Calculations on Ca2PaP3 (C2/m) with r2SCAN yield a hole effective mass mh* at 2° from the (100) normal of 2.1 m₀, a hole eff. mass (b direction) of 2.2 m₀ and a hole effective mass at 2° from the c axis of 2.3 m₀.
With HSE06, we obtain for monoclinic Na₂UTe₃ (sodium uranium telluride) (C2/m, no. 12) a calculated bandgap energy of 0.00 eV.